Computed values

At the harmonic transition-state theory on optB88-vdW//rev-vdW-DF2 level, the reaction Ru(EtCp)(dmpd)* + O* → Ru(cyclo[C(CHCH3)CHCHCHCH])(dmpd)* + OH* on Ru(0001) precovered with 5.0 O per nm² (1.59 nm² cell, dmpd: 2,4-dimethylpentadienyl) (remark: the same calculation in rev-vdW-DF2 missed its lab check on clean surfaces' barriers; no saddle, and the path may rise further; may be too fast, as any rise to the separated fragments isn't counted) shows a log10 of the forward rate constant in site⁻¹ s⁻¹ at 200 °C and unit coverages of -2.0, a log10 of the forward rate constant in site⁻¹ s⁻¹ at 300 °C and unit coverages of 0.5 and a log10 of the forward rate constant in site⁻¹ s⁻¹ at 400 °C and unit coverages of 2.2.
At the harmonic transition-state theory on rev-vdW-DF2 level, the reaction MoH(Cp)* → Mo(Cp)* + H* on Mo(111) (remark: this method missed its lab check on barriers) shows a log10 k_fwd (s⁻¹) at 200 °C of 11.9, a log10 k_fwd (s⁻¹) at 300 °C of 12.1, a log10 k_fwd (s⁻¹) at 400 °C of 12.3 and a log10 of the site-normalized backward rate constant in s⁻¹ at unit coverages, 300 °C of 10.5.
According to harmonic transition-state theory on rev-vdW-DF2, bond scission in adsorbed C2H6 to give 2 CH3* on Rh(211) (remark: this method missed its lab check on barriers) has a log10 k_fwd (s⁻¹) at 200 °C of -2.1, a log10 k_fwd (s⁻¹) at 300 °C of 0.4, a log10 k_fwd (s⁻¹) at 400 °C of 2.2, a log10 of the site-normalized backward rate constant in s⁻¹ at unit coverages, 300 °C of -2.4 and a log10 of the reaction probability per incident gas molecule at 300 °C of -10.8.